DFT results

## Cu4Zn2Sn2SeS3Te4 (Cm, monoclinic)
DFT-HSE06 results
remark: doubtful: it includes the strain energy of another functional's geometry
mixing enthalpy with respect to Fmm2 Cu2ZnSnSe2Te2 and Fmm2 Cu2ZnSnS2Te2: 0.371 meV per atom